DFT results

The O-Si pair (ON–SiB) in h-BN (P6_3/mmc) (at the measured lattice, charge +1, spin 1/2, about Cs symmetry, nucleus: B with 3 N at 1.42 to 1.47 Å, 2.65 Å from the atom with the most spin, mean of 2 alike) was studied in DFT-HSE06 (remark: in a test radical the isotropic part was over 25% off the all-electron value), where its isotropic ¹¹B hyperfine coupling constant equals -1.34 MHz and its ¹¹B anisotropic hyperfine constant b (A∥ = a + 2b) equals 0.74 MHz.